DFT results

We ran HSE06 ΔSCF on a Ga atom (bonded to 3 N at 1.91 to 1.95 Å; 1.9 Å from the defect's centre; 3.5 Å into the GaN from the interface) at an N vacancy (charge +1; 4.4 Å into the GaN from the interface) in a stack of GaN(1-100) with an overlayer of SiO2 (remark: atoms' shifts narrowly missed their lab check; one small model of the interface) and found that its Ga 2p core-level shift (CLS) referenced to the same atom in the defect-free cell is 0.66 eV. When a Ga atom (neighbours O at 1.85, 1.96, 2.03 and 2.04 Å; H at 1.75 Å; nearest metal Ga at 2.94 Å; 1.75 Å from the defect) at an O vacancy holding two H (charge +2; as one H on metal and a hydroxyl; the missing O was bonded to 1 In and 2 Ga; nearest metals Ga at 1.9 Å, In at 2.2 Å, Ga at 2.5 Å, Ga at 2.8 Å and Ga at 3.6 Å) in amorphous In-Ga-O with In:Ga = 1:2 is calculated with LAK ΔSCF on r2SCAN geometries (remark: not checked against measurements; a learned potential made the glass; without the cell's charged background, about 0.2 eV higher per unit of positive charge), the Ga 2p XPS binding energy shift vs. the mean over Ga atoms in the defect-free film is 0.32 eV.